Computed values

We ran SevenNet-0+D3(BJ) (machine-learned potential) on In₈TeS₃Se₄ (space group P3m1) and found that its enthalpy of formation is -0.49 eV atom⁻¹.
We ran DFT (PBE) on TiZrN2 (space group P-6m2) and found that its enthalpy of formation is -1.62 eV atom⁻¹.
When CsPbSnBr₅ (space group Fmmm) is calculated with DFT (PBE), the enthalpy of formation is -1.21 eV atom⁻¹.
We ran optB88-vdW on quaternary Heusler MnFeCoGe and found that its enthalpy of formation is -0.16 eV atom⁻¹.